DFT results

[harmonic transition-state theory on rev-vdW-DF2] SiH₂N(CH₃)₂* → N(CH₃)₂* + SiH₂* on Si-terminated NiSi₂(111) (remark: this method missed its lab check on barriers): log10 k_f(200 °C) in s⁻¹ = 10.6, log10 k_f(300 °C) in s⁻¹ = 11.1, log10 k_f(400 °C) in s⁻¹ = 11.5, base-10 logarithm of the per-site reverse rate constant in s⁻¹ at 300 °C and unit coverages = 9.5
[r2SCAN+rVV10] Lu-doped antipolar orthorhombic Pbca ZrO₂ with 6.25% Lu on the cation sites and 1.56% charge-compensating O vacancies on the O sites, zero stress, one Zr₃₀Lu₂O₆₃ special quasirandom structure (SQS): Q_Bader(Lu), mean = 2.20 e, Q_Bader(Zr), mean = 2.69 e, Q_Bader(O), mean = -1.35 e
[r2SCAN] AlB2-type TaB2 in P6/mmm (remark: not checked against measurements): a-axis ρ₀λ figure of merit in the constant-mean-free-path approximation = 5.85 ×10⁻¹⁶ Ω m², c-axis ρ₀λ figure of merit in the constant-mean-free-path approximation = 5.57 ×10⁻¹⁶ Ω m², (ρ₀λ)_avg, average over transport directions, constant mean free path = 5.75 ×10⁻¹⁶ Ω m²
[ωB97M-V/C-PCM//B3LYP-D4] aqueous acidic Si–N hydrolysis in a silicon nitride cluster model (ring Si(OH)₂NH(SiH₂NH), site Si(OH)₂-NH, acid H₃O⁺), with 3 extra explicit water molecules and 1 M etchant, via an associative route (remark: this method missed its lab check; ωB97M-V's Si-N barriers are far below those from measured etch rates): largest free energy barrier at 25 °C measured from the reactants or any preceding minimum = 8.8 kJ mol⁻¹, log10 of the pseudo-first-order Eyring rate constant per bond in s⁻¹ at 25 °C and 1 mol/L etchant = 11.3
[r2SCAN] wurtzite Al₀.₇₅Sc₀.₂₅N alloyed with La at 16.7% of the cation sites, (0001) film, ε_xx = ε_yy = 0%, single SQS cell (Al₂₈Sc₁₂La₈N₄₈) (remark: not checked against measurements): cell parameter a = 3.370 angstrom, unit-cell parameter c = 5.220 angstrom
[r2SCAN-D4//ωB97X-D3(BJ)] gaseous AsS, name: arsenic monosulfide (remark: not checked against measurements): VIE = 8.05 eV, adiabatic ionization energy (AIE) = 8.02 eV, electron affinity (vertical) = 1.56 eV, adiabatic electron affinity E_ea = 1.74 eV, anion vertical electron detachment energy (VEDE) = 1.82 eV
[r2SCAN ΔSCF] In-Ga-Zn oxide (amorphous, 1:1:4 metal atomic ratio), O atom (of a hydroxyl; neighbours Zn at 2.04 Å (which has 5 O), Zn at 2.05 Å (4 O), In at 2.14 Å (5 O); H at 0.991 Å; 0.99 Å from the defect) at interstitial H (charge +1; as a hydroxyl; nearest metals In at 2.5 Å, Zn at 2.5 Å, Zn at 2.5 Å, Zn at 2.7 Å and In at 2.8 Å) (remark: a learned potential made the glass; includes a lasting rearrangement of the glass; without the cell's charged background, about 0.2 eV higher per unit of positive charge): O 1s core-level shift (CLS) from the mean O binding energy in the pristine film = 1.29 eV
[optB88-vdW//rev-vdW-DF2] reaction 2 TiAl(s) + H2(g) → TiAl2(s) + TiH2(s) (remark: not checked against measurements): electronic contribution to the reaction energy = -1.23 eV, Gibbs reaction energy at 200 °C, all gases at 1 bar each = -0.45 eV, Gibbs reaction energy at 300 °C, all gases at 1 bar each = -0.31 eV, Gibbs reaction energy at 400 °C, all gases at 1 bar each = -0.16 eV
[PBEsol (partly with r2SCAN force constants) + T-matrix and Boltzmann transport] alpha-beryllium monoxide, Mg on the Be site (Mg_Be), uncharged defects, mean over crystal directions (remark: the same calculation in r2SCAN missed its lab check): defect concentration at which κ_latt(300 K) is 10% below its defect-free value = 1e+19 per cm³, defect concentration at which κ_latt(300 K) is 50% below its defect-free value = 1.4e+20 per cm³
[non-spin-polarized r2SCAN+rVV10//rev-vdW-DF2 in VASP] reaction CH3C* → CH3* + C* on IrSi(011) (remark: the same calculation in rev-vdW-DF2 missed its lab check; these minima needn't be the lowest): intrinsic forward barrier from the minimum immediately before the transition state = 1.689 eV, reverse E_a from the product-side minimum next to the TS = 1.160 eV
[r2SCAN] amorphous In-Ga oxide (In:Ga = 1:1), Ga atom (bonded to 5 O at 1.84 to 2.10 Å), defect-free, quenched sample 2 (remark: such values missed their lab check; a learned potential made the glass; the sign means little, as η is near 1): gallium-71 quadrupolar coupling C_Q = -15.9 MHz, EFG tensor asymmetry = 0.95
[r2SCAN+rVV10] Al- and Ta-codoped o-ZrO₂ (Pca2₁), Al at 6.25% and Ta at 6.25% of the cation sublattice, (001) film, ε_xx = ε_yy = 0%, single SQS cell (Zr₂₈Al₂Ta₂O₆₄) (remark: not checked against measurements): cell parameter a = 5.273 angstrom, unit-cell edge b = 5.019 angstrom, unit-cell parameter c = 5.057 angstrom
[ωB97M-V without VV10//ωB97X-D3(BJ)] gaseous ZnH(tBu), name: (tert-butyl)hydridozinc (remark: not checked against measurements): rotationally averaged electronic polarisability in the static limit = 11.8 Å^3
[HSE06 on r2SCAN+rVV10 geometries] zinc blende AlN doped with 8.33% Sc on the cation sites, zero stress, one Al₄₄Sc₄N₄₈ special quasirandom structure (SQS) (remark: not checked against measurements): highest occupied level relative to that of the wurtzite phase, aligned at the anions = -0.24 eV, CBO with respect to the wurtzite phase (anion-aligned, positive if higher than in wurtzite) = -1.23 eV
[PBEsol] diffusion of the Ni vacancy along the (110) twin boundary in MnP-type NiSi (remark: not checked against measurements): migration barrier E_m, [001] direction = 1.80 eV, migration barrier E_m, [11̄0] direction = 1.80 eV, lowest-direction migration energy relative to bulk = -0.22 eV, migration barrier in the easiest direction minus the bulk's, plus the segregation energy = -0.60 eV
[HSE06 on r2SCAN geometries] low-density a-InGaZnO₄ (ρ = 5.24 g/cm³), Ga atom (bonded to 4 O; 3.29 Å from the defect) at an O vacancy (charge 0; the missing O was bonded to 2 Ga and 1 Zn; nearest metals Ga at 1.4 Å, Ga at 1.6 Å, Zn at 2.2 Å, Ga at 3.3 Å and In at 3.3 Å) (remark: such values missed their lab check; a learned potential made the glass): gallium-71 quadrupolar coupling C_Q = -8.1 MHz
[LAK + Boltzmann transport with a constant mean free path] LaNi2Sn2 in P4/nmm, r2SCAN structure (remark: the same calculation in r2SCAN missed its lab check): apparent carrier conc. n_Hall at 295 K (from magnitude of avg. R_H) = 6.90 ×10²² cm⁻³, Hall-effect mobility at 295 K per nm of carrier mean free path = 0.685 cm2/V·s
[LDA] ZrO₂:Mg (Pca2₁, 3.12% cation-site substitution, 1.56% of O sites vacant for charge balance), (111) film, ε_xx = ε_yy = -2%, single SQS cell (Zr₃₁MgO₆₃) (remark: not checked against measurements): ε_r^S (static, mean) = 23.8, clamped out-of-plane dielectric constant of the film (static) = 25.1, mean optical dielectric constant = 5.41, static dielectric constant along the long a axis at fixed strain = 20.0, low-frequency dielectric constant along [010], clamped cell = 24.6, static dielectric constant along the polar c axis at fixed strain = 26.9
[r2SCAN + Landauer transport] Cl_Si at the (112)[11̄0] STGB in C11b MoSi₂, solute coverage 1.22 atoms/nm² (remark: this method missed its lab check on pure metals' clean boundaries; may not be converged; sensitive to the cell, as the crystal has few channels): impurity-induced excess boundary resistance (resistance × area) = 2.4 fΩ m², specific resistance (resistance × area) = 17.3 fΩ m², mean electron reflection probability = 69.2 %, ballistic Landauer conductance per unit area = 0.04003 ×10¹⁵ S/m²
[r2SCAN-D4//PBE0-D3(BJ)] gas-phase reaction GeF(OH)3 → Ge(OH)3 + F: bond dissociation enthalpy, ΔH_298 = 521.8 kJ mol⁻¹
[r2SCAN+rVV10 on rescaled r2SCAN geometries] cubic molybdenum in Im3̄m, P at a vacancy trap site, phosphorus uptake from PH₃ with H₂ evolution, at a site bordered by 14 Mo, counting the cost of creating the vacancy (remark: not checked against measurements): solution energy without ZPE correction = -0.13 eV, ZPE-corrected solution energy (ZPE from r2SCAN) = -0.34 eV
[PBEsol] an N vacancy in a stack of amorphous SiO2 between TaN(001) electrodes with 4.0 more O per nm², in the electrode's outer plane at interface 1, at a site bonded to 5 Ta, 8.0×10¹³ per cm² (remark: one site in one model; only its sign was checked against measurements): change in electron barrier height, ΔΦ_B,n (positive = higher EWF) = -0.01 eV
[ωB97M-V/SMD//B3LYP-D4] the aqueous cleavage of the Si-Si bond of Si(OSiH3)(SiH3)(OH)-SiH3 (a cluster model of silicon with oxygen) by HF, 3 further explicit waters, etchant at 1 mol/L, associative path (remark: this method missed its lab check): ΔG of the reactant complex vs. separated reactants (25 °C) = 20.5 kJ mol⁻¹, Gibbs free energy of the intermediate (adduct) relative to the separated reactants at 25 °C = 51.6 kJ mol⁻¹, ΔG(25 °C) for separated reactants → TS2 (3 H transfers accompanying Si–Si cleavage) = 72.7 kJ mol⁻¹, product-complex free energy at 25 °C, referenced to the free reactants = -116.6 kJ mol⁻¹
[LAK on r2SCAN geometries] In-Ga-Zn oxide (amorphous, 3:1:1 metal atomic ratio), Ga atom (bonded to 5 O at 1.84 to 2.13 Å), pristine structure from quench run 1 (remark: such values missed their lab check; a learned potential made the glass): gallium-71 quadrupolar coupling C_Q = -15.1 MHz
[r2SCAN on HSE06 geometries] α-quartz SiO2 in P3221, interstitial O next to interstitial O, charge 0, spin 1, about C1 symmetry, nucleus: O with 1 O at 1.20 Å, part of the defect and with the most spin (remark: in a test radical the isotropic part was over 25% off the all-electron value): ¹⁷O isotropic hyperfine coupling constant = -52.3 MHz, axial component of the ¹⁷O hyperfine tensor, (A∥ − A_iso)/2 = 46.8 MHz
[PBEsol] perovskite-type BaTiO₃, P4mm phase, (001) film, biaxial strain of -2%, a ≤ b in pseudocubic notation (remark: not checked against measurements; the cell is polar, so this may be a frozen ferroelectric's response): P_ionic from formal oxidation states = 25.7 μC/cm2
[DD-PBE0 on HSE06 geometries] diamond cubic elemental silicon in Fd3̄m, interstitial Y (Yᵢ), charge +1, spin 1, about C3v symmetry, nucleus: Si with 4 Si at 2.35 to 2.36 Å, 5.97 Å from the atom with the most spin, mean of 6 alike (remark: the ground state is unsure; the isotropic part lacks core polarization): ²⁹Si isotropic hf coupling (A_xx + A_yy + A_zz)/3 = -6.49 MHz, ²⁹Si dipolar hyperfine coupling T (A∥ = a_iso + 2T) = -0.32 MHz
[CCSD(T)//ωB97X-D3(BJ)] gas-phase DEA reaction e⁻ + RuCl → Ru + Cl⁻ (remark: not checked against measurements; includes a large, rough spin-orbit shift; an atom's spin-orbit lowering may be too small): thermochemical threshold at 0 K = 0.12 eV
[r2SCAN] zinc blende indium monophosphide, In-vacancy-assisted migration of In-site Si, path: the lowest for long-range travel, charge -2 (remark: this method missed its lab check): pressure derivative of the migration barrier, dE_m/dP = -2.8 Å^3, strain derivative of the migration barrier for biaxial strain in the (001) plane (tensile positive), minimum over orientations = -51 meV/%, strain derivative of the migration barrier for biaxial strain in the (001) plane (tensile positive), maximum over orientations = 134 meV/%, lowest (signed) strain coefficient of the migration energy among orientations, under uniaxial tension along [110] = -25 meV/%, upper limit over orientations of the slope of hopping barrier versus tensile strain, uniaxial loading along [110] = 70 meV/%
[ωB97M-V//ωB97X-D3(BJ)] gaseous SnMe2(NHMe), name: dimethyl(methylamido)tin (remark: not checked against measurements): adiabatic ionization energy (AIE) = 6.06 eV
[rev-vdW-DF2 on r2SCAN+rVV10 geometries] system of one H₂S molecule and an unsupported graphene layer with a benzene-like C6 unit cut out and each of the 6 rim atoms functionalized with one H (remark: r2SCAN+rVV10 missed its lab check on the few such cases measured; partly strain, at r2SCAN+rVV10's lattice constant): saddle-point energy for passage through the sheet, referenced to the gas phase = 2.75 eV, translocation barrier measured from the physisorption minimum = 3.03 eV
[ωB97M-V//r2SCAN+rVV10] amorphous Al₂O₃ with 7.2 OH/nm², reaction O-H* + AlMe2(OiPr) → O-AlMe(OiPr)* + CH4 (AlMe2(OiPr) = isopropoxodimethylaluminium) at a full inhibitor layer of acetylacetone (enol) (bound by Hacac + OH* → C5H7O2* + H2O; 3.6 per nm²), surface cell area 1.11 nm² (remark: not checked against measurements; one patch of a glass that a learned potential made; the slab has a lower form): apparent barrier (transition state vs. separated reactants) = 0.01 eV, activation energy E_a referenced to the adsorbed state = 1.67 eV, inhibitor-induced shift in transition-state energy (inhibited minus uninhibited surface, each at its best site) = 1.74 eV, final-state energy with products adsorbed, relative to reactants at infinite separation = -2.02 eV, reaction energy between isolated reactants and isolated products = -1.91 eV